compound & symmetry & case & functional & directionally averaged electron mobility at room temperature [cm²/(V s)] & measured \\
\hline
rutile SnO2 & P42/mnm & +3% shear strain between [100] and [001] & PBEsol on HSE06 bands + spin-orbit coupling & 373.7 & unstrained SnO2 (P42/mnm): electron mobility 260 cm²/(V s) (approximate) \\